DFT results

* hexagonal germania, germanium-site vacancy (VGe), charge -2, atom: O with 1 O at 1.48 Å and 1 Ge at 1.82 Å, part of the defect: HSE06 ΔSCF on r²SCAN geometries (remark: such values missed their lab check) O 1s core-level binding energy shift from the defect-free crystal 0.36 eV
* regular O atom near the interface of HfO2/SiO2 on Si(001), 1.0 Å into the amorphous SiO2 from interface 1, the upper (001) face of Si against SiO2, total charge +1, reaction: H in a bond of the channel → H on the interface's O: r2SCAN (remark: one path at one site in one model; the reactants have a lower arrangement; not checked against measurements) ETS − EIS 1.26 eV, ΔE = E_final − E_initial 0.14 eV
* silicon-rich hydrogenated amorphous silicon nitride (SiN:H) with 13% H (modelled as Si52N56H16), one H2O molecule, at one cell's lowest site, centred 2.16 Å from the nearest atom of the undisturbed glass, closest contact H to N 1.86 Å: r²SCAN on r²SCAN+rVV10 geometries (remark: not checked against measurements; the glass is a bond-switching model; for the intact gas, which may also react with the glass) incorporation energy relative to the isolated gas species (negative if bound) -0.47 eV
* wurtzite GaN alloyed with Mg and Sn at 25% and 25% of the cation sites, respectively, no applied stress, one SQS realization with cell contents Ga₂₄Mg₁₂Sn₁₂N₄₈: r²SCAN+rVV10 average Bader charge per Ga atom 1.65 e, average Bader charge per Mg atom 1.70 e, average Bader charge per Sn atom 2.00 e, average Bader charge per N atom -1.75 e
* amorphous Al2O3 with 7.2 OH per nm², reaction [C5H7O2]* + MoO2Cl2 → Cl* + [C5H7O2]MoO2Cl* at a full inhibitor layer of acetylacetone (enol) (bound by Hacac + OH* → C5H7O2* + H2O; 3.6 per nm²), 1.11 nm² cell: HSE06-D3(BJ)//r²SCAN+rVV10 (remark: not checked against measurements; a product has no bond to the surface, and might desorb; one patch of a glass that a learned potential made; the slab has a lower form) reaction energy to the adsorbed products, relative to the separated reactants -1.28 eV
* aqueous Si–N hydrolysis (cluster: Si(NH₂)₃-NHSi(CH₃)₃, model for: SiCN, reagent: H2O, assisting species: H₃PO₄), 3 additional explicit water molecules, 1 M etchant, associative mechanism: r²SCAN-D4/SMD//B3LYP-D4 (remark: this method missed its lab check; the change with temperature is unreliable; the vibrations don't confirm a saddle; probably overstates the barrier, as another protonated group would leave first; ωB97M-V's Si-N barriers are far below those from measured etch rates) common logarithm of the transition-state theory (TST) rate per bond per second in 1 molar etchant at 80 °C 0.2, common logarithm of the transition-state theory (TST) rate per bond per second in 1 molar etchant at 160 °C 2.7
* vacancy on an N site in a stack of amorphous HfO₂ with TiN(001) electrodes on both sides, site in the electrode's interface layer (interface 1), CN(Ti) = 5, 8.6×10¹³ cm⁻²: LAK (remark: one site in one model; only its sign was checked against measurements) change in the barrier to electrons at the gate electrode (positive when the effective work function goes up) -0.05 eV
* dissociative ionization of gaseous HNiPr₂ by electron impact to give rearranged (CH₃)₂CHNHCH(CH₂)CH₃⁺, neutral H and 2 outgoing electrons, parent molecule: diisopropylamine: CCSD(T)//ωB97X-D3(BJ) thermochemical reaction threshold ΔE(0 K) 8.66 eV
* non-crystalline InGaZnO₄, Ga atom (bonded to 4 O; 3.34 Å from the defect) at an O vacancy holding two H (charge 0; as two H on metals; the missing O was bonded to 1 Ga and 2 Zn; nearest metals Zn at 1.5 Å, Zn at 2.7 Å, Zn at 2.8 Å, Zn at 3.5 Å and Ga at 3.5 Å): HSE06 on r²SCAN geometries (remark: such values missed their lab check; a learned potential made the glass; the structure isn't a minimum in HSE06; includes a lasting rearrangement of the glass) quadrupole interaction constant C_Q of the ⁷¹Ga nucleus 6.5 MHz
* tetragonal (P42/nmc) Hf0.5Zr0.5O2 with Ge on 6.25% of the cation sites and Ti on 6.25% of the cation sites, stress-free, one quasi-random Hf14Zr14Ge2Ti2O64 cell: PBEsol (remark: not checked against measurements; the tetragonal cell is distorted, and is tetragonal only on average; the cell is held, and may deform if free) average high-frequency dielectric constant ε∞ 5.39
* HfO₂ (hafnia) (Pca2₁), complex of an aluminum atom occupying a hafnium lattice site and a hydrogen interstitial defect (Al_Hf–Hᵢ), lowest formation energy configuration for each q: DD-r²SCAN (remark: not checked against measurements) algebraically smallest eigenvalue of Pij, the elastic dipole tensor, in the 0 charge state (positive if the crystal expands) -9.8 eV, P2 (q = 0), elastic dipole tensor eigenvalue with P1 ≤ P2 ≤ P3 (positive for expansion) -3.7 eV, maximum eigenvalue of the elastic dipole tensor Pij for q = 0 (positive = expansive) 7.6 eV
* unimolecular gas-phase decomposition of the rearranged CFBrI₂ monocation to CBrI₂ + F⁺: ωB97M-V//ωB97X-D3(BJ) (remark: not checked against measurements) D(0 K) 12.47 eV
* isolated system of one neutral silicon atom and one neutral silver atom, collision: head-on, energy: CM frame, electronic state: lowest found: scalar-relativistic PBE0 (remark: not checked against measurements) r_min(E = 1 eV) 1.799 Å, r_min(E = 3 eV) 1.689 Å, r_min(E = 10 eV) 1.490 Å, r_min(E = 30 eV) 1.258 Å, r_min(E = 100 eV) 1.004 Å, r_min(E = 300 eV) 0.779 Å
* gaseous MoO2ClI⁻, doublet, anion of: chloroiododioxomolybdenum: ωB97X-D3(BJ) ∠O–Mo–O 117 degrees
* germanium (100)-(2×1) surface with one OH group and one hydrogen atom per dimer and the groups lined up on one side of the row, band of the Ge-H stretch of GeH bonded to three Ge (4 modes per cell), 1.3 nm² surface cell: PBEsol mean length of the bonds involved in the stretch 1.548 Å
* (2,4-dimethylpentadienyl)(ethylcyclopentadienyl)ruthenium adsorbed on bare RuO2(110), 0.85 intact molecules per nm²: r²SCAN+rVV10 (remark: the slab's magnetism is unchecked; the slab's magnetism is probably much exaggerated) shortest bond from adsorbate C to surface Ru 2.22 Å, shortest bond from adsorbate H to surface Ru 2.05 Å, maximum adsorption-induced Ru–C bond length change 0.189 Å, maximum adsorption-induced C–H bond length change 0.045 Å, largest change in C-C bond length on adsorption -0.015 Å
* [Ag(C₆H₅N₃)(H₂O)₃]⁺(aq), roughly tetrahedral, singlet, ligand bound by 1 ring N, protonated at ring N; ligand, in any protonation state: benzotriazole: B3LYP-D4/C-PCM with no outer waters (remark: a structure keeps a stray imaginary mode) length of the O–H bond to the most positive H atom 0.971 Å, ZPE correction 469.6 kJ/mol, CN(Ag) 4
* gas-phase ion-pair formation e⁻ + Si(OMe)3(OCH2CF3) → Si(OMe)3⁺ + OCH2CF3⁻ + e⁻: PBE0-D3(BJ)//ωB97X-D3(BJ) (remark: not checked against measurements) thermochemical reaction threshold ΔE(0 K) 8.96 eV
* gas-phase ion-pair formation e⁻ + ZnCl(acac) → Zn(acac)⁺ + Cl⁻ + e⁻, acac: acetylacetonato: PBE0-D3(BJ)//ωB97X-D3(BJ) (remark: not checked against measurements) thermochemical reaction threshold ΔE(0 K) 7.85 eV
* Ge–O bond cleavage in Ge(OH)₃-OGe(OH)₃ (a cluster model of GeO₂) by aqueous NH₂OH attacking through its O atom, 3 additional explicit water molecules, 1 M etchant, associative mechanism: LC-ωPBE-D3(BJ)/SMD//B3LYP-D4 (remark: this method missed its lab check) relative Gibbs energy of the pre-reactive complex (25 °C, separated reactants as zero) 13.4 kJ/mol, Gibbs free energy of the first transition state (Ge-O bond formation) relative to the separated reactants at 25 °C 31.0 kJ/mol, ΔG of the first intermediate (adduct) vs. separated reactants at 25 °C 11.1 kJ/mol, free energy of the hydrogen-transfer transition state TS2 with respect to the isolated reactants at 25 °C 56.0 kJ/mol, Gibbs energy ΔG of the 2nd intermediate (addition complex) relative to the infinitely separated reactants at 25 °C 48.2 kJ/mol, G_rel of the 3rd TS (Ge-O bond-breaking step, T = 25 °C, zero at isolated reactants) 57.7 kJ/mol
* wurtzite GaN alloyed with Mg and Hf at 12.5% and 12.5% of the cation sites, respectively, no applied stress, one SQS realization with cell contents Ga₃₆Mg₆Hf₆N₄₈: HSE06 (remark: the same calculation in r2SCAN+rVV10 missed its lab check) electronic dielectric constant in the basal plane 5.20, electronic dielectric constant along [0001] 5.41
* amorphous In-Zn oxide (In:Zn = 1:3), O atom (bonded to 1 In and 3 Zn; 3.51 Å from the defect) at interstitial H (charge +1; as a hydroxyl; nearest metals Zn at 2.5 Å, Zn at 2.5 Å, Zn at 2.5 Å, Zn at 2.6 Å and Zn at 2.7 Å): r2SCAN (remark: not checked against measurements; a learned potential made the glass; without the cell's charged background, about 0.2 eV higher per unit of positive charge; with the core hole its sign may differ) O 1s binding energy shift in the initial-state approximation, relative to the O mean in the pristine film 0.35 eV, initial-state chemical shift of the O 1s XPS binding energy from the same atom's defect-free value 0.08 eV
* AlN (aluminum nitride), carbon atom occupying a nitrogen lattice site (CN), at the chemical-potential limit giving the lowest formation energy, Δμ(C) = 0 eV, Δμ(N) = -2.87 eV (elemental references): r²SCAN with HSE06 band edges (remark: not checked against measurements) defect formation energy ΔHD,q (q = +2, EF = EV) 1.66 eV, defect formation energy ΔHD,q (q = +1, EF = EV) 1.35 eV, defect formation energy ΔHD,q (q = 0, EF = EV) 2.21 eV, defect formation energy ΔHD,q (q = -1, EF = EV) 4.09 eV, E_form (EF at midgap) 1.29 eV
* gas-phase dissociation NMe3⁺ → CH2NMe2 + H⁺, parent molecule: trimethylamine: ωB97M-V//ωB97X-D3(BJ) (remark: not checked against measurements) D(0 K) 9.59 eV
* CoSi₂ (cobalt disilicide) (Fm3̄m), interstitial cobalt (Coᵢ): r2SCAN defect relaxation volume (192-site supercell) 2.8 Å3, shortest defect–Si distance 2.41 Å, QTAIM charge of the Co defect atom -0.16 e
* α-cristobalite SiO₂(101) with a surface NH₂ density of 4.9 nm⁻², band of the Si-N stretch of NH2 bonded to Hf and Si (mixed with the motion of the slab's own bonds; one mode per cell) at the reacting site after the step N-H* + Hf(NEtMe)4 → N-Hf(NEtMe)3* + HNEtMe, 1.6 nm² surface cell: r²SCAN+rVV10 (remark: such values missed their lab check in r2SCAN+rVV10; one of several forms of this termination; the product may have lower forms; less sure, as it couples to atoms that were held) harmonic normal-mode frequency 791 1/cm, harmonic wavenumber with deuterium substituted for hydrogen 771 1/cm
* gaseous SiH(NsBu2)⁺, doublet, cation of: (di-sec-butylamido)hydridosilicon: ωB97X-D3(BJ) net atomic charge of silicon in the Hirshfeld scheme 0.46 e, Hirshfeld net atomic charge of the lone H substituent at the central Si -0.01 e, Hirshfeld charge on the di-sec-butylamido ligand 0.56 e, integrated spin density on the Si atom (Hirshfeld partitioning) 0.59, integrated spin density on the monoatomic H ligand of the central Si (Hirshfeld partitioning) 0.11, Hirshfeld spin population on the di-sec-butylamido ligand 0.30
* Hf (hafnium) (P6₃/mmc), nitrogen interstitial defect (Nᵢ), energetically preferred site, N with 6 neighboring Hf, referenced to N₂ gas: RPBE on rescaled r²SCAN geometries (remark: the same calculation in r2SCAN missed its lab check on heats of solution) solution energy without ZPE correction -3.42 eV, heat of solution with the ZPE correction calculated in r2SCAN -3.40 eV
* Si (silicon) (Fd3̄m), ordered alloy with boron at a site fraction x = 1/32 on the silicon sublattice, neutral Si₃₁B supercell, space group I4̄3m, uniaxial tension along [111], all other stress components relaxed: r2SCAN (remark: not checked against measurements; earlier instabilities weren't tested; the crystal gives way abruptly) ideal tensile strength (first maximum of the true stress) 21.7 GPa, engineering tensile strain at peak stress 16.9 %
* S at the Σ5 (210)[001] symmetric tilt grain boundary in bcc Mo, substituting for Mo, 1.13 solute atoms per nm²: LAK + Landauer transport (remark: the same calculation in r2SCAN missed its lab check on pure metals' clean boundaries; may not be converged) impurity-induced excess boundary resistance (resistance × area) 0.042 fΩ m², ASR (area-specific resistance) 1.03 fΩ m², mean electron reflectance 54.7 %, areal Landauer conductance 0.5289 ×10¹⁵ S/m²
* clean GaSb(110), reaction In (adatom) + Ga (top layer) → In (top layer) + Ga (adatom) (an adatom's exchange into the top layer), 1.58 nm² cell: HSE06-D3(BJ)//r²SCAN+rVV10 (remark: not checked against measurements) activation energy Ea 1.09 eV, ΔE‡_rev 0.79 eV
* bare Cu(111) slab, reaction CF3C2H4SH → C3H4F3S* + H* (by S-H scission), surface cell area 0.88 nm²: r²SCAN+rVV10 Bader charge of the reacting S atom at the transition state -0.23 e, Bader charge of the reacting H atom at the transition state -0.04 e